{"formula": "Rb2NiBr5", "sg": "I4mm", "case": "(100) surface, 7.4 Å film", "xc": "GGA-PBEsol", "ionization energy [eV]": 5.9}
{"formula": "Ti2NbZn", "sg": "I4/mmm", "xc": "TM", "remark": "doubtful: it includes the strain energy of another functional's geometry", "formation energy from the elements [eV per atom]": -0.1}